First-principles data

Cu2YNdO4 in #164 by r²SCAN → electron mass (in the ab plane) 0.72 m_e, electron mass (along c) 0.87 m_e